First-principles data

Q: What does LAK give for PbCaZr2O6 in P4/mmm (remark: doubtful)?
A: The m_h* (harmonic average over directions) is 1.874 m0.

Q: What does LDA give for rhombohedral Cl4 Cs6 O1 in #167 (+1% [0001] uniaxial strain)?
A: The m_h* (harmonic average over directions) is 4.971 m0.